DFT results

cuprite Cu2O, Na replacing Cu paired with Na replacing Cu (Na_Cu–Na_Cu), charge 0; DFT-r2SCAN (remark: such values missed their lab check, which had only other elements); initial-state Cu 2p binding-energy shift from the perfect crystal (mean over 2 atoms 2.9 Å from the defect's centre) -0.03 eV; initial-state Cu 2p binding-energy shift from the perfect crystal (one atom 3.0 Å from the defect's centre) -0.09 eV; initial-state Cu 2p binding-energy shift from the perfect crystal (one atom 3.5 Å from the defect's centre) 0.00 eV; initial-state Cu 2p binding-energy shift from the perfect crystal (one atom 3.6 Å from the defect's centre) 0.01 eV; initial-state Cu 2p binding-energy shift from the perfect crystal (one atom 3.7 Å from the defect's centre) -0.01 eV; initial-state Cu 2p binding-energy shift from the perfect crystal (one atom 3.8 Å from the defect's centre) -0.02 eV